When the reaction Si-H* + MoO2Cl2 → Si-MoO2Cl* + HCl (ligand exchange on a hydrogen-ended surface) on Si(100)-(2×1), with one H on each dimer atom (1.18 nm² cell) is calculated with r²SCAN+rVV10 (remark: not checked against measurements), the adsorption energy of the reactant before it reacts (negative values mean binding) is -0.44 eV, the reaction energy after desorption of the gaseous product, relative to the separated reactants is 0.67 eV, the product-complex energy relative to the separated reactants (products adsorbed, not yet desorbed) is 0.43 eV and the desorption energy of the volatile product is 0.25 eV.